GGA-PBEsol run on HfSi2GeO8 (space group Cmmm) (remark: without LO-TO splitting) finished: highest phonon wavenumber at q = 0 (without LO–TO splitting) = 887 1/cm
r²SCAN run on Ga5PAs3Sb (space group R3m), uniaxial strain ∥ [11-20]: +2.25% (remark: without LO-TO splitting) finished: highest phonon wavenumber at q = 0 (without LO–TO splitting) = 356 1/cm
MACE-MPA-0 (machine-learned potential) run on HfNi6Sn (space group P-6m2) (remark: without LO-TO splitting) finished: highest phonon wavenumber at q = 0 (without LO–TO splitting) = 234 1/cm
GGA-PBEsol run on Na3In2GaO6 (space group P-31m), uniaxial strain ∥ [0001]: +2% (remark: without LO-TO splitting) finished: highest phonon wavenumber at q = 0 (without LO–TO splitting) = 501 1/cm
GGA-PBEsol run on Sc2Te (space group I4/mmm), biaxial ε∥ = +3%, (001) plane (remark: without LO-TO splitting) finished: highest phonon wavenumber at q = 0 (without LO–TO splitting) = 268 1/cm
PET-MAD-S 1.6 (machine-learned potential) run on Cu3AsSe3S (space group R3m), at p = 4 GPa (remark: without LO-TO splitting) finished: highest phonon wavenumber at q = 0 (without LO–TO splitting) = 321 1/cm
GGA-PBEsol run on Mg3Hf4Zr2 (space group P-1), at 4 GPa (remark: without LO-TO splitting) finished: highest phonon wavenumber at q = 0 (without LO–TO splitting) = 267 1/cm
GGA-PBEsol run on CdIn4P4Se (space group R3m), lattice parameters set to CdGa4P4Se values (remark: without LO-TO splitting) finished: highest phonon wavenumber at q = 0 (without LO–TO splitting) = 409 1/cm
r²SCAN run on GaAlAsSb (space group Pmm2) (remark: without LO-TO splitting) finished: highest phonon wavenumber at q = 0 (without LO–TO splitting) = 349 1/cm
GGA-PBEsol run on Ba2CdS3 (space group Immm) (remark: without LO-TO splitting) finished: highest phonon wavenumber at q = 0 (without LO–TO splitting) = 246 1/cm
PET-OMat-S (machine-learned potential) run on hcp Cd (space group P6_3/mmc), at p = 6 GPa (remark: without LO-TO splitting) finished: highest phonon wavenumber at q = 0 (without LO–TO splitting) = 164 1/cm
GGA-PBEsol run on Ca3SSe2 (space group Immm) (remark: without LO-TO splitting) finished: highest phonon wavenumber at q = 0 (without LO–TO splitting) = 229 1/cm
HSE06 run on Rb2TeS2 (space group Cmc2_1) (remark: without LO-TO splitting) finished: highest phonon wavenumber at q = 0 (without LO–TO splitting) = 359 1/cm
r²SCAN run on SrRhSn (space group P4/nmm) (remark: without LO-TO splitting) finished: highest phonon wavenumber at q = 0 (without LO–TO splitting) = 187 1/cm
MACE-MPA-0 (machine-learned potential) run on BaRh2GeAs (space group I4mm), biaxial ε∥ = -1.5%, (001) plane (remark: without LO-TO splitting) finished: highest phonon wavenumber at q = 0 (without LO–TO splitting) = 247 1/cm
CAM-B3LYP run on LaBi2O4Br (space group P4/mmm) (remark: without LO-TO splitting) finished: highest phonon wavenumber at q = 0 (without LO–TO splitting) = 534 1/cm
rVV10 run on MgCdSeS (space group Pmm2), -2.25% biaxial strain in the (001) plane (remark: without LO-TO splitting) finished: highest phonon wavenumber at q = 0 (without LO–TO splitting) = 263 1/cm
r²SCAN run on Mn2CoZn (space group P4mm), at p = 5 GPa (remark: without LO-TO splitting) finished: highest phonon wavenumber at q = 0 (without LO–TO splitting) = 268 1/cm
HSE06 run on Nb3Ni2 (space group I4/mmm) (remark: without LO-TO splitting) finished: highest phonon wavenumber at q = 0 (without LO–TO splitting) = 248 1/cm
SOGGA run on Mo3W (space group Fm-3m) (remark: without LO-TO splitting) finished: highest phonon wavenumber at q = 0 (without LO–TO splitting) = 233 1/cm
r²SCAN run on Hf2Pd3Ag (space group P4mm), +1% uniaxial strain along [001] (remark: without LO-TO splitting) finished: highest phonon wavenumber at q = 0 (without LO–TO splitting) = 182 1/cm
r²SCAN run on TiGe (space group P-6m2) (remark: without LO-TO splitting) finished: highest phonon wavenumber at q = 0 (without LO–TO splitting) = 350 1/cm
GGA-PBEsol run on Cs2KRbAu2P2 (space group Pm) (remark: without LO-TO splitting) finished: highest phonon wavenumber at q = 0 (without LO–TO splitting) = 308 1/cm
GGA-PBEsol run on SrBi2O6 (space group P-31m), under biaxial strain of +4.5% in the (10-10) plane, other dimensions fixed (remark: without LO-TO splitting) finished: highest phonon wavenumber at q = 0 (without LO–TO splitting) = 523 1/cm